CsAuF2 (P4/mmm)
functional: DFT-r2SCAN
electronic dielectric constant: 2.77
min ω$_{opt}$(Γ): 62 1/cm
maximum zone-center phonon frequency with LO-TO splitting: 566 1/cm

2H-NbLiS$_2$
functional: DFT-r2SCAN
electronic dielectric constant: 11.59

Sr$_3$GeNb$_2$O$_{10}$ (No. 63)
functional: DFT-r2SCAN
electronic dielectric constant: 4.52
minimum optical vibrational frequency: 32 1/cm
maximum zone-center phonon frequency with LO-TO splitting: 865 1/cm

TiSe$_2$O$_7$ (No. 143)
functional: DFT-r2SCAN
electronic dielectric constant: 3.86

Ti$_3$O$_2$S$_4$ (No. 12)
functional: DFT-r2SCAN
electronic dielectric constant: 10.08
minimum optical vibrational frequency: 17 1/cm
maximum zone-center phonon frequency with LO-TO splitting: 872 1/cm
maximum principal-axis Born charge Z* for Ti: 10.43 e
greatest of the three principal refractive indices: 3.67

TlK$_3$F$_6$ (No. 201)
functional: DFT-r2SCAN
electronic dielectric constant: 2.06
min ω$_{opt}$(Γ): -72 1/cm
maximum zone-center phonon frequency with LO-TO splitting: 465 1/cm

LiNaTeO$_4$ (No. 10)
functional: DFT-r2SCAN
electronic dielectric constant: 2.85
min ω$_{opt}$(Γ): 69 1/cm
maximum zone-center phonon frequency with LO-TO splitting: 809 1/cm
lowest polar phonon frequency: 69 1/cm
static birefringence Δn(0): 1.63

cubic cesium hexabromostannate
functional: DFT-r2SCAN
electronic dielectric constant: 3.38